Simulation summary

* cubic bismuth copper cobalt oxide (BiCu<sub>3</sub>Co<sub>4</sub>O<sub>12</sub>) in #204: r2SCAN+U calculated E<sub>g</sub>^dir 0.53 eV
* Sr4Nb2O9 in P63/m, (10-10) surface: DFT (r2SCAN) surface formation energy 0.98 J m⁻²
* tetragonal Mg2 Se1 Te1 in #115: r2SCAN+rVV10 bulk modulus B<sub>0</sub> 44 GPa
* FeCoB in Fmmm, (130) surface: DFT (r2SCAN) surface formation energy 2.71 J m⁻²